Computed values

Compound	Space group	System	Method	Remark	Result
monoclinic Mn3TeO8	No. 3	neutral interstitial O, 24 atoms per supercell	DFT (PBEsol)	-	electronic DOS in a window of about ±0.4 eV centered on the Fermi energy 0.310 states/eV per atom; spin polarisation of the electronic states near the Fermi level -5.87 %; net spin magnetisation per cell 18 Bohr magnetons; largest single-site spin moment (m_max) 2.719 Bohr magnetons
tetragonal Nb4Mn5Al(110) slab	No. 123	slab thickness = 4.3 Å	HSE06 hybrid DFT	doubtful: it includes the strain energy of another functional's geometry	E_surf 1.4 J m-2